DFT results

We ran CCSD(T)-corrected RPA+rSE//r2SCAN+rVV10 on HF on Si(100)-(2×1) where every dimer carries one NH₂ on one atom and one H on the other, the NH₂ always on the same side of the row (molecularly adsorbed at 0.85 per nm²) (remark: not checked against measurements) and found that its adsorption energy (negative if bound) is -0.66 eV.
We ran HSE06-D3//r2SCAN+rVV10 on SiH₄ adsorbed on α-Al₂O₃(1-102) fluorinated to 8.2 terminal (μ1) F and 8.2 bridging F per nm² (molecularly adsorbed at 0.82 per nm²) (remark: not checked against measurements; the surface is metastable, as it has a lower form) and found that its adsorption energy (negative if bound) is -0.24 eV.
When TaCl₅ adsorbate on the (101) surface of α-cristobalite SiO₂ with a single silanol coverage of 4.9 per nm² (molecularly adsorbed at 0.61 per nm²) is calculated with rev-vdW-DF2//r2SCAN+rVV10 (remark: the same calculation in r2SCAN+rVV10 missed its lab check), the adsorption energy (negative if bound) is -0.94 eV.
We ran r2SCAN+rVV10//rev-vdW-DF2 on IrF₆ adsorbed on Ir(111) already carrying 15.5 Zn adatoms per square nanometre (A = 1.03 nm²) (remark: the same calculation in rev-vdW-DF2 missed its lab check on clean surfaces) and found that its adsorption energy (negative if bound) is -4.43 eV.
We ran ωB97M-V//r2SCAN+rVV10 on β-Si₃N₄(0001) with 6.0 F and 6.0 NH per nm² and adsorbed HfF₄ (molecularly adsorbed at 0.67 per nm²) (remark: not checked against measurements) and found that its adsorption energy (negative if bound) is -0.74 eV.
When HF adsorbed on Al-terminated θ-CuAl2(001) is calculated with RPBE//rev-vdW-DF2 (remark: the same calculation in rev-vdW-DF2 missed its lab check; some starts fell apart, so it may be short-lived), the adsorption energy (negative if bound) is 0.00 eV.
When ZnEt2 adsorbed on a free monolayer of WSe2 (molecularly adsorbed at 0.66 per nm²) is calculated with ωB97M-V//r2SCAN+rVV10 (remark: not checked against measurements), the adsorption energy (negative if bound) is -0.60 eV.
When SiCl₂(ads) on Ni(111) is calculated with r2SCAN+rVV10//rev-vdW-DF2 (remark: the same calculation in rev-vdW-DF2 missed its lab check), the adsorption energy (negative if bound) is -3.30 eV and the formation energy (against HCl(g), SiH4(g) and H2(g)) is -3.21 eV.
We ran RPBE//rev-vdW-DF2 on SiBrCl₃ adsorbed on the Si-terminated TiSi(210) surface (b < c < a) (remark: the same calculation in rev-vdW-DF2 missed its lab check) and found that its adsorption energy (negative if bound) is 0.15 eV and its formation energy (against HCl(g), SiH4(g), HBr(g) and H2(g)) is -2.56 eV.
We ran ωB97M-V//r2SCAN+rVV10 on SiMe2(NMe2)2 adsorbed on bare AlN(10-10) (coverage 1.08 per nm², intact) (remark: not checked against measurements; at best metastable, as a reacted form is lower in r2SCAN+rVV10) and found that its adsorption energy (negative if bound) is -2.82 eV.
We ran RPBE//rev-vdW-DF2 on RuO₂ adsorbed on the Al-terminated RuAl(100) surface (remark: the same calculation in rev-vdW-DF2 missed its lab check) and found that its adsorption energy (negative if bound) is -5.40 eV and its formation energy (against Ru(s), H2O(g) and H2(g)) is -0.12 eV.
We ran RPBE//rev-vdW-DF2 on SiCl₃CH₃ adsorbate on Ru/Si-terminated RuSi(110) in the CsCl structure (remark: the same calculation in rev-vdW-DF2 missed its lab check) and found that its adsorption energy (negative if bound) is 0.51 eV and its formation energy (against CH4(g), SiH4(g), HCl(g) and H2(g)) is -1.45 eV.
We ran HSE06-D3//r2SCAN+rVV10 on Si(OEt)4 adsorbed on bare InP(110) (molecularly adsorbed at 0.68 per nm²) (remark: the same calculation in r2SCAN+rVV10 missed its lab check) and found that its adsorption energy (negative if bound) is -1.58 eV.
When atomic O adsorbed on bare diamond(100), with symmetric dimers (2×1) (areal density of adsorbates: 0.99 nm⁻²) is calculated with r2SCAN+rVV10 (remark: this method missed its lab check), the adsorption energy (negative if bound) is -5.20 eV and the adsorption energy (against half a free O2 molecule) is -2.36 eV.
When C₂H₆(ads) on W(110) is calculated with RPBE//rev-vdW-DF2 (remark: the same calculation in rev-vdW-DF2 missed its lab check), the adsorption energy (negative if bound) is 0.21 eV and the formation energy (against CH4(g) and H2(g)) is 1.03 eV.
When CO2 adsorbed on Si-terminated MnP-type RhSi(011) (axes b < a < c) is calculated with RPBE//rev-vdW-DF2 (remark: the same calculation in rev-vdW-DF2 missed its lab check), the adsorption energy (negative if bound) is -0.08 eV and the formation energy (against H2O(g), CH4(g) and H2(g)) is 1.94 eV.
When BuPO3H2 adsorbed on hydroxylated monoclinic ZrO2(-111), with 4.5 bridging OH per nm² (coverage 0.75 per nm², intact) is calculated with r2SCAN+rVV10 (remark: not checked against measurements; at best metastable, as a reacted form is lower in r2SCAN+rVV10), the adsorption energy (negative if bound) is -2.25 eV.
We ran r2SCAN+rVV10//rev-vdW-DF2 on Rh(CH₂CHCH₂)₃ adsorbed on Rh(111) already carrying 12.7 H adatoms per square nanometre (A = 1.57 nm²) (remark: the same calculation in rev-vdW-DF2 missed its lab check on clean surfaces; the slab's lower magnetic state isn't used) and found that its adsorption energy (negative if bound) is -1.47 eV.
We ran rev-vdW-DF2 on MoCl₅ on TiN(111) with the next N layer replaced by a full layer of O (molecularly adsorbed at 1.08 per nm²) (remark: not checked against measurements; an idealized termination; a bond of the surface opens) and found that its adsorption energy (negative if bound) is -1.29 eV.
We ran ωB97M-V//r2SCAN+rVV10 on Cl₂ adsorption on hydroxylated hexagonal La₂O₃(0001), OH coverage 10.0 nm⁻² (molecularly adsorbed at 0.83 per nm²) (remark: not checked against measurements; one of several forms of this termination; the surface is metastable, as it has a lower form; at best metastable, as a reacted form is lower in r2SCAN+rVV10; a bond of the surface opens) and found that its adsorption energy (negative if bound) is -0.34 eV.
When NF₃ precursor or reactant on an unpassivated monoclinic HfO₂(-111) surface (molecularly adsorbed at 0.76 per nm²) is calculated with ωB97M-V//r2SCAN+rVV10 (remark: not checked against measurements; at best metastable, as a reacted form is lower in r2SCAN+rVV10), the adsorption energy (negative if bound) is -0.50 eV.
We ran rev-vdW-DF2 on MoOBr₂(ads) on Mo(321) (remark: this method missed its lab check; a pose with a barely broken bond is lower; some starts fell apart, so it may be short-lived) and found that its adsorption energy (negative if bound) is -6.45 eV and its formation energy (against Mo(s), HBr(g), H2O(g) and H2(g)) is -5.52 eV.
When CH3 adsorbed on Al/Ni-terminated NiAl(110) precovered with 8.5 CH3 per nm² (A = 0.94 nm²) is calculated with optB88-vdW//rev-vdW-DF2 (remark: the same calculation in rev-vdW-DF2 missed its lab check on clean surfaces), the adsorption energy (negative if bound) is -0.81 eV and the change in adsorption energy from the clean surface (positive if weaker) is 0.78 eV.
When atomic Cl adsorbed on Si-terminated tetragonal MoSi2(112) precovered with 4.0 N(CH3)2 per nm² (A = 1.24 nm²) is calculated with r2SCAN+rVV10//rev-vdW-DF2 (remark: the same calculation in rev-vdW-DF2 missed its lab check on clean surfaces), the adsorption energy (negative if bound) is -3.66 eV and the change in adsorption energy from the clean surface (positive if weaker) is 0.22 eV.
When tricarbonyl(1,3-cyclohexadiene)ruthenium adsorbed on Si0.5Ge0.5(100)-(2×1), with one H on each dimer atom (molecularly adsorbed at 0.82 per nm²) is calculated with HSE06-D3//r2SCAN+rVV10 (remark: not checked against measurements; one random arrangement of the alloy), the adsorption energy (negative if bound) is -0.62 eV.
When ClF3 adsorbed on fluorinated wurtzite ZnO(10-10), with 11.9 F per nm² (coverage 0.75 per nm², intact) is calculated with r2SCAN+rVV10 (remark: not checked against measurements; the surface is metastable, as it has a lower form; at best metastable, as a reacted form is lower in r2SCAN+rVV10), the adsorption energy (negative if bound) is -0.84 eV.
We ran r2SCAN+rVV10//rev-vdW-DF2 on SiClF₃ on Ni-terminated delta-Ni₂Si(100) (axes b < a < c) (remark: the same calculation in rev-vdW-DF2 missed its lab check) and found that its adsorption energy (negative if bound) is -0.66 eV and its formation energy (against HF(g), SiH4(g), HCl(g) and H2(g)) is -5.63 eV.
When acetic acid adsorbed on chlorinated rutile TiO2(110), with 2.6 terminal Cl and 2.6 bridging Cl per nm² (molecularly adsorbed at 0.87 per nm²) is calculated with HSE06-D3//r2SCAN+rVV10 (remark: not checked against measurements; depends on the slab's thickness), the adsorption energy (negative if bound) is -1.64 eV.
We ran vdW-DF2 on SF4 adsorbed on bare Cu(111) (coverage 1.14 per nm², intact) (remark: the same calculation in r2SCAN+rVV10 missed its lab check) and found that its adsorption energy (negative if bound) is -0.28 eV.
When CHF3 adsorbed on Ru(0001), with a full layer of H in fcc hollows (coverage 0.99 per nm², intact) is calculated with rev-vdW-DF2 (remark: not checked against measurements), the adsorption energy (negative if bound) is -0.17 eV.
We ran rev-vdW-DF2 on C₂H₄ on N-terminated ε-TaN(10-11) (remark: this method missed its lab check) and found that its adsorption energy (negative if bound) is -2.06 eV and its formation energy (against CH4(g) and H2(g)) is 0.30 eV.
We ran r2SCAN+rVV10 on AlMe2Cl adsorbed on bare WC(0001), ending in W (molecularly adsorbed at 1.14 per nm²) (remark: this method missed its lab check; counts from the monomer, though the vapour can be largely dimers; at best metastable, as a reacted form is lower in r2SCAN+rVV10) and found that its adsorption energy (negative if bound) is -2.35 eV.